First-principles data

cesium iron iridium fluoride (Cs12FeIr3F28) (No. 71) was studied in DFT-HSE06, where its average volume per atom equals 21.6 Å³/atom. NiTe (R-3m) was studied in optB86b-vdW (remark: with most of the surface rearranged), where its area-weighted mean surface energy from the Wulff construction equals 0.45 J/m^2, its largest {hkl} Wulff area fraction equals 45 %, its Wulff shape flatness equals 1.62, its elongation ratio of the Wulff shape equals 1 and its E_form (5 nm NP) equals -0.079 eV/atom. The (011) surface of HfNb2C2 (Immm) was studied in RPA, on RPBE's structures, where its CO adsorption energy (RPA) equals -1.98 eV. zirconium chromium arsenide (Zr16CrAs15) (No. 229) was studied in DFT-r2SCAN, where its shear modulus of elasticity equals 67 GPa and its elastic modulus (E) equals 169 GPa. hafnium titanium nitride (HfTiN2) (No. 12) was studied in DFT-r2SCAN, where its average volume per atom equals 10.7 Å³/atom. Ho2Te3 (Fddd) was studied in r²SCAN+rVV10, where its ΔH_f equals -1.65 eV/atom. Within DFT-r2SCAN, zirconium iron germanide (ZrFe3Ge2) (No. 194) is found to have a K_0 of 134 GPa. Within DFT-r2SCAN, calcium indium oxide (Ca7In3O2) (No. 65) is found to have a computed bandgap of 0.00 eV. Within DFT-r2SCAN, barium indium oxide (Ba2InO4) (No. 139) is found to have a mass per unit volume of 6.35 g/cc, a decomposition energy (negative if stable) of 64 meV per atom, an atomisation energy per atom of 4.83 eV/atom and a total density of states (TDOS) at E_F of 0.36 per eV per atom. A (22-1) slab of LaAg(CO3)2 (No. 15) was studied in r²SCAN+rVV10, where its CBM depth below vacuum (semi-local functional) equals 2.77 eV and its E_vac − E_VBM (semilocal DFT) equals 6.38 eV. SbS (Pbcn) was studied in r²SCAN+D4, where its mass per unit volume equals 4.89 g/cc and its decomposition energy (negative if stable) equals 15 meV per atom. antiperovskite La3PbC was studied in r²SCAN+rVV10, where its shear modulus of elasticity equals 44 GPa and its elastic modulus (E) equals 108 GPa.